| Crystal | Symmetry | Functional | Remark | Result |
|---|---|---|---|---|
| Ta3Mo5 | Im-3m | EAM (force field) | - | energy of mixing from Mo and Ta in the Im-3m structure -85.55 meV/atom; Poisson's ratio (Hill average) 0.318; longitudinal speed of sound in a polycrystal 5.317 km/s; transverse speed of sound in a polycrystal 2.745 km/s; elastic Debye temperature 360.2 K |
| CsCl-type TaMo | - | GGA-PBE | doubtful: it includes the strain energy of another functional's geometry | energy of mixing from Mo and Ta in the Im-3m structure -189.5 meV/atom |